Simulation summary

1. RuInGa2 in P21/c, temperature: 300, carriers: holes, doping: 19: r2SCAN meta-GGA mobility of holes at 300 K by AMSET along the second-best axis 192 cm²/(V s), share of polar phonons in the pure crystal's scattering of holes at 300 K 97 %, rate at which polar phonons scatter holes in the pure crystal at 300 K 18.8 per ps, mobility with 10¹⁹ holes per cm³ at 300 K by AMSET 159 cm²/(V s), conductivity with 10¹⁹ holes per cm³ at 300 K by AMSET 254 S/cm, peak power factor with holes at 300 K by AMSET along the best axis 35.1 μW/(cm K²)
2. AgPt2Sn3Th2Tm in P3m1, #156, temperature: 300, carriers: holes, doping: 19: r2SCAN meta-GGA mobility of holes at 300 K by AMSET along the second-best axis 601 cm²/(V s), share of polar phonons in the pure crystal's scattering of holes at 300 K 76 %, rate at which polar phonons scatter holes in the pure crystal at 300 K 7.0 per ps, mobility with 10¹⁹ holes per cm³ at 300 K by AMSET 312 cm²/(V s), conductivity with 10¹⁹ holes per cm³ at 300 K by AMSET 500 S/cm, peak power factor with holes at 300 K by AMSET along the best axis 78.6 μW/(cm K²)
3. Mg2O5W in Cmcm, #63, temperature: 300, carriers: holes, doping: 19: r2SCAN meta-GGA mobility of holes at 300 K by AMSET along the second-best axis 8 cm²/(V s), share of polar phonons in the pure crystal's scattering of holes at 300 K 99 %, rate at which polar phonons scatter holes in the pure crystal at 300 K 139.8 per ps, mobility with 10¹⁹ holes per cm³ at 300 K by AMSET 8 cm²/(V s), conductivity with 10¹⁹ holes per cm³ at 300 K by AMSET 13 S/cm, peak power factor with holes at 300 K by AMSET along the best axis 9.2 μW/(cm K²)
4. HfMgN2 in R-3m, #166, temperature: 300, carriers: holes, doping: 19: r2SCAN meta-GGA mobility of holes at 300 K by AMSET along the second-best axis 121 cm²/(V s), share of polar phonons in the pure crystal's scattering of holes at 300 K 92 %, rate at which polar phonons scatter holes in the pure crystal at 300 K 20.3 per ps, mobility with 10¹⁹ holes per cm³ at 300 K by AMSET 90 cm²/(V s), conductivity with 10¹⁹ holes per cm³ at 300 K by AMSET 144 S/cm, holes' deformation potential 3.4 eV
5. pseudobrookite O5Sc2Ti, temperature: 300, carriers: holes, doping: 19: r2SCAN meta-GGA mobility of holes at 300 K by AMSET along the second-best axis 14 cm²/(V s), share of polar phonons in the pure crystal's scattering of holes at 300 K 97 %, rate at which polar phonons scatter holes in the pure crystal at 300 K 52.6 per ps, mobility with 10¹⁹ holes per cm³ at 300 K by AMSET 20 cm²/(V s), conductivity with 10¹⁹ holes per cm³ at 300 K by AMSET 33 S/cm, peak power factor with holes at 300 K by AMSET along the best axis 24.9 μW/(cm K²)
6. HfOS in P2_13, #198, temperature: 300, carriers: holes, doping: 19: r2SCAN meta-GGA mobility of holes at 300 K by AMSET along the second-best axis 35 cm²/(V s), share of polar phonons in the pure crystal's scattering of holes at 300 K 91 %, rate at which polar phonons scatter holes in the pure crystal at 300 K 39.7 per ps, mobility with 10¹⁹ holes per cm³ at 300 K by AMSET 38 cm²/(V s), conductivity with 10¹⁹ holes per cm³ at 300 K by AMSET 60 S/cm, peak power factor with holes at 300 K by AMSET along the best axis 21.9 μW/(cm K²)